{"formula": "rhombohedral Cd₄HgSeTe₄", "sg": "R3m", "xc": "r²SCAN", "CBM effective mass [m_0]": 0.05}
{"formula": "chalcopyrite AlAgSe₂", "xc": "r²SCAN", "G_Hill [GPa]": 17.73, "Young's modulus E in the Hill approximation [GPa]": 48.40, "elastic modulus C11 [GPa]": 78.83, "elastic modulus C12 [GPa]": 51.25, "elastic modulus C13 [GPa]": 51.85, "elastic modulus C33 [GPa]": 69.81}
{"formula": "monoclinic GaAgMgSe₃", "sg": "Cm", "xc": "GGA-PBEsol", "Debye temperature from elastic constants [K]": 201.5}
{"formula": "trigonal Sn₂Cd₂SSe₃", "sg": "P3m1", "xc": "GGA-PBEsol", "remark": "without LO-TO splitting", "ω_max(Γ) [cm⁻¹]": 231}
{"formula": "tetragonal Al₂BeSiP₄", "sg": "I4̄2m", "xc": "r²SCAN", "ΔH_f [eV atom⁻¹]": -0.57}
{"formula": "orthorhombic Al₂CaTe₂Se₂", "sg": "Pnc2", "xc": "GGA-PBEsol", "static dielectric constant ε_0": 13.8}
{"formula": "Sr3OSe2", "sg": "P-3m1", "xc": "MS2", "remark": "doubtful: it includes the strain energy of another functional's geometry", "ΔH_f [eV atom⁻¹]": -2.24}
{"formula": "cubic Co₄IrSc", "sg": "F4̄3m", "xc": "SevenNet-l3i5 (machine-learned potential)", "minimum optical phonon frequency ω_min at the Γ point (imaginary modes negative) [cm⁻¹]": 95.47}
{"formula": "hexagonal SnC", "sg": "P6₃mc", "xc": "r²SCAN", "V/N [Å³ per atom]": 16.1}
{"formula": "rhombohedral BaSrSSe", "sg": "R3m", "xc": "r²SCAN", "minimum optical phonon frequency ω_min at the Γ point (imaginary modes negative) [cm⁻¹]": 84.74, "mean κ_lat (T = 300 K) [W m-1 K-1]": 4.466, "in-plane (⊥ c) lattice thermal conductivity at 300 K [W m-1 K-1]": 4.527, "c-axis κ_lat at 300 K [W m-1 K-1]": 4.346, "isotropic average of the lattice thermal conductivity tensor at 300 K in the absence of isotopic disorder [W m-1 K-1]": 4.523}
{"formula": "trigonal HgYCsBr₆", "sg": "P312", "xc": "evGW@r²SCAN", "computed bandgap [eV]": 5.13}
{"formula": "hexagonal TaTi₅", "sg": "P6̄2m", "xc": "SCAN+rVV10", "remark": "doubtful: it includes the strain energy of another functional's geometry", "ΔH_f [eV atom⁻¹]": 0.06}
{"formula": "tetragonal AlInZrHf", "sg": "P4mm", "case": "at the lattice parameters of HfTiInAl", "xc": "r²SCAN", "phonon-limited basal-plane resistivity at 300 K [μΩ·cm]": 12.99, "c-axis resistivity due to electron-phonon scattering at 300 K [μΩ·cm]": 54.85, "λ_ep": 0.394, "electronic mean free path ℓ at 300 K [nm]": 7.154}
{"formula": "orthorhombic CuNCO", "sg": "Cmcm", "xc": "r²SCAN+D3(BJ)", "CBM effective mass [m_0]": 0.58}
{"formula": "trigonal ZnVSrF₆", "sg": "P312", "xc": "HSE", "cell parameter a [Å]": 5.415, "length of lattice vector c [Å]": 5.198, "D_calc [g cm⁻³]": 3.999, "average nearest-neighbour interatomic distance [Å]": 2.094}
{"formula": "orthorhombic AlZn₂Mn₃", "sg": "Cmmm", "xc": "GGA-PBEsol", "minimum optical phonon frequency ω_min at the Γ point (imaginary modes negative) [cm⁻¹]": 144.7}